Computed values

monoclinic KZrSe2F(010) surface (space group P21/m), film 5.7 angstroms in thickness by r2SCAN+SOC -> electron affinity 3.95 eV
CsLiPbSe2, (001) film, about 10 Å thick (on the ordered crystal's own axes), with K for the outermost Cs by HSE06 hybrid DFT -> electron affinity 2.37 eV
InGaAl2O6 (space group C2/c), (100) surface, 8.0 Å film by DFT-LDA -> electron affinity 5.52 eV
In2SnSe (space group I-42d), (110) surface, 4.5 Å film by HSE06 hybrid DFT -> electron affinity 3.49 eV
orthorhombic CuNaTe<sub>3</sub>Zr (space group Pnma, No. 62), (0 0 1)-oriented surface, slab thickness = 10.8 Å by r2SCAN meta-GGA -> electron affinity 4.24 eV
AgBS<sub>2</sub>, (100)-oriented film, slab thickness of about 13 Å, indexed in the ordered cell, S atoms nearest the surface replaced with Te by r2SCAN meta-GGA -> electron affinity 4.06 eV
orthorhombic AgSbSe (space group Pnma, No. 62), (0 1 0)-oriented surface, slab thickness = 6.4 Å by HISS+SOC -> electron affinity 4.03 eV
monoclinic I<sub>4</sub>MoOTl (space group C2, No. 5), 2D sheet, thickness of 3 layers by TASK (remark: not the ground state) -> electron affinity 5.11 eV
Li3YAs2, (10-10) film, about 11 Å thick (on the ordered crystal's own axes), with Na for the outermost Li by HSE06 hybrid DFT -> electron affinity 2.63 eV
SnPt2Se6, Pb substituting for Sn in a sheet, 1 in 4 by DFT (PBEsol) -> electron affinity 4.53 eV
tetragonal Cd<sub>2</sub>HgSSe<sub>2</sub> (space group I-4m2, No. 119), (1 0 0)-oriented surface, slab thickness = 4.3 Å by TASK -> electron affinity 3.25 eV
monoclinic ClH<sub>2</sub>LuO<sub>2</sub> (space group P2<sub>1</sub>/m, No. 11), (0 1 0)-oriented surface, slab thickness = 3.5 Å by SCAN+rVV10 -> electron affinity 1.72 eV
trigonal AlGeP (space group P3m1, No. 156), (11-20)-oriented surface, slab thickness = 7.8 Å by DFT (PBEsol) -> electron affinity 4.63 eV
BeSnSb2 (space group I-42d), (110) surface, 19.2 Å film by HSE06 hybrid DFT -> electron affinity 4.38 eV
trigonal ordered In<sub>0.5</sub>Ga<sub>0.5</sub>S<sub>0.5</sub>Se<sub>0.5</sub> (space group P3m1, No. 156), 2D sheet, 1-layer-thick film by HISS (remark: doubtful) -> electron affinity 4.13 eV
SrSn2Te3 (space group Pmc21), (110) surface, 4.0 Å film by DFT (PBEsol) -> electron affinity 3.79 eV
trigonal CdPb<sub>2</sub>Se<sub>3</sub> (space group P-3m1, No. 164), (10-10)-oriented surface, slab thickness = 10.9 Å by HSE12 -> electron affinity 3.79 eV
trigonal AlGeTe<sub>3</sub> (space group P-31m, No. 162), 2D sheet, thickness of 2 layers by vdW-DF-cx -> electron affinity 4.15 eV
RbH2OF (space group Pnma), (010) surface, 4.1 Å film by HISS (remark: doubtful: the cells may differ in a second way, such as a distortion that only some of them made, so their differences needn't come from the stated change) -> electron affinity 0.72 eV
rhombohedral tin sesquioxide (Sn<sub>2</sub>O<sub>3</sub>) (space group R-3, No. 148), 2D sheet, 1-layer-thick film by r2SCAN+rVV10 -> electron affinity 2.48 eV
K2NaI3 (space group Immm), (100) surface, 4.8 Å film by PBEsol+D3(BJ) -> electron affinity 2.03 eV
rhombohedral ClCsF<sub>6</sub> (space group R-3, No. 148), (11-20)-oriented surface, slab thickness = 11.8 Å by r2SCAN+SOC -> electron affinity 4.60 eV
Pt3S2Te3Se, sheet by DFT-LDA (remark: doubtful) -> electron affinity 4.75 eV
orthorhombic germanium disulfide (GeS<sub>2</sub>) (space group Fdd2, No. 43), (0 1 0)-oriented surface, slab thickness = 9.4 Å by r2SCAN meta-GGA -> electron affinity 4.60 eV
SrCuBi (space group R3m), (11-20) surface, 6.9 Å film by DFT (PBEsol) -> electron affinity 3.22 eV
orthorhombic Ga<sub>2</sub>InSb<sub>3</sub> (space group Cmc2<sub>1</sub>, No. 36), (1 1 0)-oriented surface, slab thickness = 8.6 Å by r2SCAN meta-GGA -> electron affinity 3.73 eV
tetragonal GeIn<sub>2</sub>S (space group I-42d, No. 122), (1 1 0)-oriented surface, slab thickness = 4.2 Å by sX-LDA -> electron affinity 3.78 eV
tetragonal ordered NaIn<sub>0.5</sub>Ga<sub>0.5</sub>Se<sub>2</sub> (space group I-4, No. 82), (1 0 0)-oriented surface, slab thickness = 16.8 Å by BEEF-vdW -> electron affinity 4.31 eV
monoclinic ordered Hg<sub>0.6</sub>Zn<sub>0.4</sub>Te (space group C2, No. 5), (1 0 0)-oriented surface, slab thickness = 20.0 Å by r2SCAN meta-GGA -> electron affinity 4.50 eV
Sc2S3 (space group R-3c), (10-10) surface, 3.7 Å film by HSE06 hybrid DFT -> electron affinity 3.54 eV
monoclinic Br<sub>6</sub>CaPb<sub>2</sub> (space group C2/m, No. 12), 2D sheet, thickness of 2 layers by sX-LDA -> electron affinity 3.86 eV
orthorhombic CuRb<sub>2</sub>Se<sub>4</sub>Ta (space group Fddd, No. 70), (0 1 0)-oriented surface, slab thickness = 17.3 Å by DFT (PBEsol) -> electron affinity 3.13 eV